First-principles data

Sn3SeS5 (R3, #146) | HISS | computed band gap 2.42 eV
PdCo8 (I4/mmm, #139), +1% isotropic strain within the (001) plane | r2SCAN meta-GGA | computed band gap 0.00 eV